With r2SCAN, we obtain for La$_3$Fe$_2$Cu$_2$Si$_4$ [Immm, no. 71] an elastic constant (C44) of 54.7 GPa, an elastic constant (C55) of 50.1 GPa and an elastic constant (C66) of 62.1 GPa.

With r2SCAN, we obtain for Sc6Mg5In [Cmmm] an elastic constant (C44) of 63.2 GPa, an elastic constant (C55) of 63.5 GPa and an elastic constant (C66) of 11.5 GPa.

Calculations on YVF$_5$ [C2/c, no. 15] with r2SCAN+U yield an elastic constant (C44) of 36.2 GPa, an elastic constant (C55) of 68.2 GPa, an elastic constant (C66) of 17.3 GPa, an elastic constant (C15) of 73.7 GPa, an elastic constant (C25) of -26.5 GPa and an elastic constant (C35) of -24.3 GPa.

With r2SCAN, we obtain for Mg3PdAu12 [P4/mmm] an elastic constant (C11) of 157 GPa, an elastic constant (C12) of 120 GPa, an elastic constant (C13) of 123 GPa, an elastic constant (C33) of 159 GPa, an elastic constant (C44) of 34.7 GPa and an elastic constant (C66) of 33.9 GPa.